Computed values

Li5CuAs2 in #187 | r²SCAN+rVV10 | ρ 3.42 g/cm^3 | energy above the convex hull of competing phases 7 meV per atom | cohesive energy (E_coh) 2.98 eV/atom | total DOS at the Fermi energy 0.04 per eV per atom
Cu5ScS4 in Pm | DD-r²SCANH with spin-orbit coupling | calculated energy gap 1.41 eV
NpNi4Hg in #216 | r²SCAN | net spin moment 0.00 Bohr magnetons per atom
germanium diphosphide in #62, start: r²SCAN | GW (G₀W₀@r²SCAN) | calculated energy gap 2.12 eV